Simulation summary

V2Sn2S3Se5, neutral S vacancy (site 2 of 3) in a sheet, 36-atom cell
functional: PBEsol
M_tot per cell: 1.954 μB
largest atomic spin magnetic moment: 0.644 μB

In2STe2 [Imm2], (100) surface, 6.5 Å film
functional: PET-OMAD-S (machine-learned potential)
surface energy σ: 0.39 J m-2

Sn2Si5Ge7 [I-4m2]
functional: HSE06
calculated width of the largest electronic gap close to E_F: 0.664 eV
calculated energy of the lowest unoccupied state relative to the highest occupied state: 0.664 eV

Ta2Te3, S substituting for Te (site 1 of 3) in a sheet, 1 in 18
functional: r²SCAN+SOC
remark: doubtful: it includes the strain energy of another functional's geometry
energy of substitution: -1.05 eV

Sr2Ag2In [P4/mbm]
functional: PBEsol
atomic volume: 27.7 Å3/atom

LiAgCuTaTe4 [P222]
functional: HSE06
formation energy referenced to the P-42m phases of Ag2CuTaTe4 and Li2CuTaTe4: -2.322 meV/atom

β-nickel diarsenide, (100)-oriented surface, film 7.1 angstroms in thickness
functional: PBEsol
DOS within ~0.2 eV of E_F: 0.506 states/eV per atom

SrLa5In4 [P4/mmm], (110)-oriented surface, film 8.3 angstroms in thickness
functional: HSE06
DOS within ~0.2 eV of E_F: 0.978 states/eV per atom

Mg2NbPd3 [P4/mmm]
functional: r²SCAN+D3(BJ)-ATM
DOS within ~0.2 eV of E_F: 0.374 states/eV per atom

La2In2Zn2TeSe5 [Pm]
functional: HSE06
formation energy: -1.20 eV per atom

AgAuCu2F12 [C2]
functional: vdW-DF2
net magnetic moment μ: 0.00 Bohr magnetons per atom

ScZnIn [P-62m], (10-10)-oriented surface, film 13.1 angstroms in thickness
functional: HSE06
remark: doubtful: it includes the strain energy of another functional's geometry
surface energy σ: 1.13 J m-2

Ba3AuAg3 [C2/m], (001) surface, 15.9 Å film
functional: PBEsol
surface energy σ: 0.52 J m-2

TeOSe [P21/m], neutral O vacancy, 24-atom cell, from the pure elements
functional: rVV10
remark: doubtful: the cell's symmetry or starting geometry may have kept it from a lower structure
formation enthalpy: 2.09 eV

BiGaO3 [Pmc21], (010)-oriented surface, film 5.9 angstroms in thickness
functional: r²SCAN+rVV10
E_vac − E_CBM: 3.42 eV

Ta4NbMo5 [P4/mmm], (101) surface, 9.4 Å film
functional: optB88-vdW
work function φ: 4.20 eV

6H-BaFeO3, europium on the barium site (site 2 of 2), 1 of 6 replaced
functional: r2SCAN
remark: doubtful: the run may have ended in a false, metastable or unconverged electronic or spin state
DOS within ~0.4 eV of E_F: 0.428 states/eV per atom
spin polarization near E_F: -9.92 %
M_tot per cell: 26.21 μB
largest atomic spin magnetic moment: 6.544 μB

V2Mn3Ru3 [R3m]
functional: r2SCAN
remark: doubtful
cell length a: 4.242 angstrom
lattice constant c: 20.76 angstrom

BaCuAs [I41md], phosphorus on the arsenic site, 1 of 10 replaced
functional: PBEsol
energy of substitution: -0.02 eV

Y2ScAlO6 [R-3], lead on the scandium site, 1 of 4 replaced
functional: PBEsol
M_tot per cell: 1 μB
largest atomic spin magnetic moment: 0.154 μB

TaRuFeAl [F-43m]
functional: PBEsol
Voigt–Reuss–Hill shear modulus: 138.5 GPa
VRH Young's modulus: 350.1 GPa
C11: 435.9 GPa
C12: 153.5 GPa
C44: 136.7 GPa

L12 Ni3Fe, tungsten on the nickel site, 1 of 24 replaced
functional: HSE06
DOS within ~0.4 eV of E_F: 0.251 states/eV per atom
spin polarization near E_F: 10.93 %
M_tot per cell: 43.18 μB
largest atomic spin magnetic moment: 3.487 μB

TaNb3P4 [P1], neutral vacant niobium site (site 3 of 4), simulation box of 32 atoms
functional: r2SCAN
average outward displacement of the defect's nearest neighbors: -0.011 angstrom
largest displacement of a host atom: 0.069 angstrom

BiAsTe3 [P21/m]
functional: MS-B86bl
hole conductivity effective mass (directional harmonic mean): 0.470 m_0